Computed values

When Se substituting for Te (site 1 of 2) in Y6PtTe3S2 (space group C2/m) (1 in 12) is calculated with HSE03, the D(E) averaged from about 0.4 eV below to about 0.4 eV above E$_{F}$ is 0.370 states/eV per atom. We ran DFT (PBEsol) on a neutral native tin interstitial in Au$_{2}$CuSn$_{4}$ (space group C2/m, #12) (28-atom host supercell) and found that its D(E) averaged from about 0.4 eV below to about 0.4 eV above E$_{F}$ is 0.380 states/eV per atom. When PtCd$_{3}$Ag (space group Cm, #8) is calculated with DFT (PBEsol), the D(E) averaged from about 0.4 eV below to about 0.4 eV above E$_{F}$ is 0.280 states/eV per atom and the energy relative to the composition-weighted average of PtAg$_{4}$ and PtCd$_{4}$ in their I4/m forms is -53.15 meV/atom. When Zr3N2 (space group R-3c) is calculated with optB88-vdW, the D(E) averaged from about 0.4 eV below to about 0.4 eV above E$_{F}$ is 0.515 states/eV per atom. When Mg$_{6}$In$_{2}$N (space group Fm$\bar{3}$m, #225) is calculated with HISS, the D(E) averaged from about 0.4 eV below to about 0.4 eV above E$_{F}$ is 0.350 states/eV per atom. When NbMo$_{3}$S$_{4}$Se$_{4}$ (space group Pmm2, #25) is calculated with r2SCAN+D3(BJ)-ATM, the D(E) averaged from about 0.4 eV below to about 0.4 eV above E$_{F}$ is 0.323 states/eV per atom. When a neutral C interstitial in Y6AlSb2 (space group P-62m) (27-atom cell) is calculated with HSE06 hybrid DFT, the D(E) averaged from about 0.4 eV below to about 0.4 eV above E$_{F}$ is 0.849 states/eV per atom. When nitrogen-site carbon in Zr$_{3}$GeN (space group Cmcm, #63) (1 of 6 replaced) is calculated with TM, the D(E) averaged from about 0.4 eV below to about 0.4 eV above E$_{F}$ is 0.490 states/eV per atom. We ran SCAN on Zr substituting for Ti in TiTaN (space group P3m1) (25% Zr) and found that its D(E) averaged from about 0.4 eV below to about 0.4 eV above E$_{F}$ is 0.306 states/eV per atom. We ran optB88-vdW on CaRuPtSi$_{2}$ (space group I$\bar{4}$m2, #119) and found that its D(E) averaged from about 0.4 eV below to about 0.4 eV above E$_{F}$ is 0.342 states/eV per atom. We ran HSE06 hybrid DFT on a neutral Au interstitial in Sr2Au3Bi (space group Fmmm) (36-atom cell) and found that its D(E) averaged from about 0.4 eV below to about 0.4 eV above E$_{F}$ is 0.242 states/eV per atom. When La$_{2}$PtPdAsP (space group Cm, #8) is calculated with r2SCAN meta-GGA, the D(E) averaged from about 0.4 eV below to about 0.4 eV above E$_{F}$ is 0.321 states/eV per atom and the energy relative to the composition-weighted average of La$_{2}$PtPdP$_{2}$ and La$_{2}$PtPdAs$_{2}$ in their P$\bar{6}$m2 forms is -0.778 meV/atom. We ran DFT-LDA on Sc$_{2}$Ir (space group Fd$\bar{3}$m, #227) and found that its D(E) averaged from about 0.4 eV below to about 0.4 eV above E$_{F}$ is 0.814 states/eV per atom. We ran HSE06 hybrid DFT on a neutral As vacancy (site 2 of 2) in Ga4NAs3 (space group Amm2) (32-atom cell) and found that its D(E) averaged from about 0.4 eV below to about 0.4 eV above E$_{F}$ is 0.081 states/eV per atom. We ran HISS on a neutral nitrogen interstitial in Ag$_{3}$In (space group C2/m, #12) (32-atom host supercell) and found that its D(E) averaged from about 0.4 eV below to about 0.4 eV above E$_{F}$ is 0.229 states/eV per atom. When zinc-site cadmium in ScPt$_{6}$Zn (space group P4/mmm, #123) (1 of 4 replaced) is calculated with r2SCAN+SOC, the D(E) averaged from about 0.4 eV below to about 0.4 eV above E$_{F}$ is 0.676 states/eV per atom. We ran r2SCAN meta-GGA on neutral antisite aluminum on the hafnium sublattice in Hf$_{2}$PdNi$_{3}$Al$_{2}$ (space group P$\bar{4}$m2, #115) (32-atom host supercell) and found that its D(E) averaged from about 0.4 eV below to about 0.4 eV above E$_{F}$ is 0.566 states/eV per atom. We ran HSE06 hybrid DFT on aluminum-site mercury (site 1 of 3) in Pt$_{2}$NiAl$_{3}$ (space group P$\bar{4}$m2, #115) (1 of 12 replaced) and found that its D(E) averaged from about 0.4 eV below to about 0.4 eV above E$_{F}$ is 0.353 states/eV per atom. When the neutral niobium vacancy (site 3 of 3) in Nb$_{3}$V$_{2}$CN$_{4}$ (space group P3m1, #156) (40-atom host supercell) is calculated with HSE06 hybrid DFT, the D(E) averaged from about 0.4 eV below to about 0.4 eV above E$_{F}$ is 0.212 states/eV per atom. When Ni$_{9}$AgAu$_{2}$C$_{3}$ (space group P$\bar{3}$m1, #164) is calculated with DFT (PBEsol), the D(E) averaged from about 0.4 eV below to about 0.4 eV above E$_{F}$ is 0.852 states/eV per atom, the DOS spin polarization near E$_{F}$ is -7.43 %, the maximum site-projected spin moment is 0.165 μ_B and the energy relative to the composition-weighted average of Ni$_{3}$AuC and Ni$_{3}$AgC in their Pm$\bar{3}$m forms is -0.773 meV/atom. When BaMgCu2 (space group P63/mmc) is calculated with DFT (PBEsol), the D(E) averaged from about 0.4 eV below to about 0.4 eV above E$_{F}$ is 0.512 states/eV per atom. We ran DFT (PBEsol) on MgRh$_{4}$Ge$_{6}$ (space group I$\bar{4}$2m, #121) and found that its D(E) averaged from about 0.4 eV below to about 0.4 eV above E$_{F}$ is 0.235 states/eV per atom. We ran r2SCAN meta-GGA on palladium-site tin (next to 2 Pd and 8 Ti) in Ti$_{3}$Pd$_{5}$ (space group P4/mmm, #123) (1 of 20 replaced) and found that its D(E) averaged from about 0.4 eV below to about 0.4 eV above E$_{F}$ is 0.662 states/eV per atom. When Ba$_{2}$Au$_{3}$Cu (space group Fmmm, #69) is calculated with BEEF-vdW, the D(E) averaged from about 0.4 eV below to about 0.4 eV above E$_{F}$ is 0.396 states/eV per atom.